First-principles data

compound; symmetry; case; method; volume [A^3/atom]
Ti2CuGe; P4/mmm; +0.5% biaxial strain in the (001) plane; HSEsol; 14